Computed values

## Sn2Mo2S7Te in Cm, Nb substituting for Mo, 1 in 6
r²SCAN results
substitution energy: -1.14 eV

## TaN in P-62m, Ga substituting for Ta (6-fold site), 1 in 18
PET-OMat-S (machine-learned potential) results
substitution energy: 4.11 eV

## chalcopyrite GaCuTe2, Sn_Te, substitution level 1/16
r²SCAN results
substitution energy: 1.60 eV

## Mg2ZnBN3 in P63/mmc, Al substituting for Zn, 1 in 6
rev-vdW-DF2 results
remark: doubtful: it includes the strain energy of another functional's geometry
substitution energy: -0.79 eV

## ZnPd4Sc2Y in #166, Lu_Y, substitution level 1/4
HSE06 results
remark: doubtful: it includes the strain energy of another functional's geometry
substitution energy: -0.10 eV

## Ga2B2P3Sb in #1, Te_P (site 2 of 6), substitution level 1/12
r²SCAN results
remark: doubtful
substitution energy: 2.02 eV

## lacroixite (AlNaPO4F), As_P, substitution level 1/4
LDA results
remark: doubtful: it includes the strain energy of another functional's geometry
substitution energy: 4.14 eV

## SnTl2MgS4 in #121, Ge_Sn, substitution level 1/4
HSE06 results
substitution energy: -0.02 eV

## TiB in #62, Br_B, substitution level 1/16
GGA-PBEsol results
substitution energy: 3.19 eV

## zinc-blende GaP in #216, Bi_P, substitution level 1/16
r²SCAN+SOC results
remark: doubtful: it includes the strain energy of another functional's geometry
substitution energy: 1.88 eV

## In3Mg4 in #176, Ag_Mg (next to 9 In and 3 Mg), substitution level 1/16
r²SCAN+SOC results
remark: doubtful: it includes the strain energy of another functional's geometry
substitution energy: 0.14 eV

## W3TaS4Se4 in #8, Cl_Se (site 4 of 4), substitution level 1/8
rVV10 results
substitution energy: -1.04 eV

## AlIr2TaSr in #119, Zn_Al, substitution level 1/5
rMS-RPBEl results
remark: doubtful: it includes the strain energy of another functional's geometry
substitution energy: 1.04 eV

## hexagonal HfB2, Ni_Hf, substitution level 1/8
LDA results
remark: doubtful: it includes the strain energy of another functional's geometry
substitution energy: 4.82 eV

## Hf3AuN in R-3m, P substituting for N, 1 in 7
r²SCAN results
remark: doubtful
substitution energy: 3.86 eV

## Al2MoNb3C2 in #156, Ta_Nb (site 1 of 3), substitution level 1/12
GGA-PBEsol results
substitution energy: -0.01 eV

## ordered GaTe0.375Se0.5S0.125 in #1, Bi_Se (site 3 of 4), substitution level 1/8
r²SCAN+D3(BJ) results
substitution energy: 2.15 eV

## FeNaCs2Br6 in #139, Ra_Cs, substitution level 1/6
MS-B86bl results
remark: not the ground state; doubtful: it includes the strain energy of another functional's geometry
substitution energy: -2.23 eV

## Sn3Zr5C in #193, In_Sn, substitution level 1/12
r²SCAN results
substitution energy: 0.60 eV

## CdP2 in #33, Al_Cd, substitution level 1/8
r²SCAN+D4 results
substitution energy: 0.49 eV

## ordered Hf0.5Zr1.5CN in #25, Ti_Zr (site 3 of 3), substitution level 1/12
MACE-MPA-0 (machine-learned potential) results
substitution energy: 0.30 eV

## GaPtZr4 in #97, Ta_Zr, substitution level 1/16
r²SCAN results
substitution energy: 0.71 eV

## Sc2S3 in #70, Au_Sc (site 1 of 2), substitution level 1/16
AM05 results
remark: doubtful: it includes the strain energy of another functional's geometry
substitution energy: 5.96 eV

## CuPS3 in P42/mnm, Sb substituting for P, 1 in 8
r²SCAN results
substitution energy: 0.93 eV